With rev-vdW-DF2, we obtain for the surface reaction cyclo[C(CH2CH3)(O)CHCHCHCH](ads) → cyclo[C(CH2CH3)(O)CHCCHCH](ads) + H(ads) on Ir(100) (remark: not checked against measurements) an energy change of the surface reaction, each species adsorbed on its own of 0.31 eV.